Calculated properties

At the RPBE//rev-vdW-DF2 level, the decomposition of adsorbed SiBr3Cl to adsorbed SiBr3 and adsorbed Cl on silicon-terminated TiSi(210) (indexed with b < c < a) (remark: not checked against measurements) shows a reaction energy at infinite separation of the adsorbed species of -1.46 eV. According to PBE0-D3(BJ)//ωB97X-D3(BJ), the SnH2 + C2H4 dissociation channel of the isolated SnH2(C2H4) molecule (remark: not checked against measurements) has a bond cleavage energy at 0 K of 0.64 eV. At the r2SCAN level, an O vacancy in amorphous In-Ga-Zn oxide (In:Ga:Zn = 1:2:1) (mean over O sites bonded to 1 In + 3 Ga) (remark: a learned potential made the glass; not checked against measurements) shows an energy offset from the mean O site, q = +2 of -0.44 eV. At the ωB97M-V//ωB97X-D3(BJ) level, the gas-phase insertion reaction of SiCl2 with TiF4 giving Ti(SiCl2F)F3 shows a ratio of the Eckart tunneling-corrected to the uncorrected rate constant for the highest TS at 100 °C of 1, a ratio of the Eckart tunneling-corrected to the uncorrected rate constant for the highest TS at 200 °C of 1, a ratio of the Eckart tunneling-corrected to the uncorrected rate constant for the highest TS at 300 °C of 1 and a ratio of the Eckart tunneling-corrected to the uncorrected rate constant for the highest TS at 400 °C of 1. According to r2SCAN+rVV10, Hf0.5Zr0.5O2 (polar orthorhombic, Pca2_1) co-doped with La on 6.25% and Y on 6.25% of cation sites, with charge-compensating vacancies on 3.12% of the O sublattice (zero external stress, random alloy modelled by one Hf14Zr14La2Y2O62 SQS) has an effective coordination number (ECN) of La of 7.1, an average bond length of La of 2.414 angstrom, an effective coordination number (ECN) of Hf of 6.5, an average bond length of Hf of 2.124 angstrom, an effective coordination number (ECN) of Zr of 6.6 and an average bond length of Zr of 2.145 angstrom. At the HSE06 level, a N interstitial defect in monoclinic HfO2 (P2_1/c) (total spin moment of 0 μB in the +3 charge state and 1 μB in the +2 charge state) (remark: the host also self-traps holes; such barriers missed their lab check, and real ones can be far lower) shows a classical hole trapping barrier from configuration-coordinate potential energy curves, defect charge +2 before capture of 0.03 eV and a nonradiative hole capture barrier in the Marcus approximation, charge state +2 before capture of 0.03 eV. At the B2GP-PLYP-D3(BJ)//ωB97X-D3(BJ) level, the gas-phase electron-impact dissociative ionization PbCl2 + e⁻ → Cl⁺ + PbCl + 2e⁻ (remark: not checked against measurements) shows a thermodynamic threshold energy at 0 K of 16.27 eV. At the r2SCAN + T-matrix and Boltzmann transport level, a substitutional As impurity at the Al site in cubic AlP (uncharged defects at 1E20/cm3, 300 K, relaxation-time approx.) (remark: this method missed its lab check) shows a frequency at which the cumulative κ_L reaches 50% of its total of 3.7 THz and a phonon MFP at 50% thermal conductivity accumulation of 59 nm. At the r2SCAN level, an fcc Cu bicrystal with substitutional Te at its Σ5 (210)[001] symmetric tilt boundary (GB area per Te atom 0.14 nm², pulled perpendicular to the GB at 0 K with Poisson contraction suppressed, GBs spaced 12 Å apart in a 30-site bicrystal of minimum transverse size 3.6 Å) (remark: not checked against measurements; the boundary with Te gave way in part first, so it may depend much on the loading steps) shows a gain in theoretical tensile strength over the clean boundary (negative if weakened) of -51.1 %. According to B2GP-PLYP-D3(BJ)//ωB97X-D3(BJ), the gas-phase dissociation SeH(NCO) → SeH + NCO (remark: not checked against measurements) has a bond cleavage energy at 0 K of 2.54 eV. At the HISS level, interstitial hydrogen near the interface of a pseudomorphic Si0.5Ge0.5 layer on Si(001) (depth 4.1 Å in Si (interface 1), bonded to 2 Si in charge state +1 and to 1 Si in charge state -1) (remark: one site in one model; a metastable level in HSE06; the same calculation in HSE06 missed its lab check) shows an E_t − E_v (+1/0), Si0.5Ge0.5 of 0.64 eV and an E_t − E_v (0/-1), Si0.5Ge0.5 of 0.38 eV. At the rev-vdW-DF2 level, HCHO* on the Mo/N-terminated β-Mo2N(001) surface shows a ΔZPE_ads of 0.04 eV, a q_Bader(ads) of -0.93 e, an adsorption-induced work function shift Δφ for a surface area of 1.08 nm² per adsorbate of -0.03 eV and a top harmonic vibrational frequency of the adsorbed species of 2820 cm-1.